Simulation summary

At the DFT (PBEsol) level, Ag3Sb (space group Pmmn, no. 59) ((010) biaxial strain, ε_∥ = +2.25%, ε_⊥ = 0) shows an average DOS within approximately ±0.2 eV of the Fermi level of 0.237 states/eV per atom, an E(ε) − E(0) of 11.68 meV per atom and an average in-plane stress (σ_xx + σ_yy)/2 (tensile > 0) of 4.176 GPa. According to MS2, FeIr2Al3 (space group P4/mmm, no. 123) has an average DOS within approximately ±0.2 eV of the Fermi level of 0.246 states/eV per atom and a highest spin magnetic moment among all atomic sites of 0.000 μ_B.